| Compound | Space group | Case | Functional | Remark | Result |
|---|---|---|---|---|---|
| Fe2 Nb1 Pd1 | P4/mmm | Nb_Pd^{0}, supercell size: 32 atoms | PBEsol | - | density of states within about 0.4 eV of the Fermi level 0.965 states/eV per atom; spin polarisation near the Fermi level -42.52 %; net spin moment of the cell 19.65 μB; largest spin moment on one atom 1.552 μB |
| P3 S6 Sb1 | Pmc2_1 | - | HSEsol | doubtful: it includes the strain energy of another functional's geometry | energy of mixing from Sb2S3 and P2S3 in the Pnma structure 25.88 meV/atom |
| Cd2 Hg1 S5 Zn2 | Cm | V_Zn^{0} (site 2 of 2), supercell size: 30 atoms | PBEsol+D3 | doubtful | net spin moment of the cell 0.455 μB; largest spin moment on one atom 0.091 μB |
| KAs2 | C2/m | (010) surface, 10.9 Å film | r²SCAN+D3(BJ)-ATM | - | ionization energy 3.42 eV |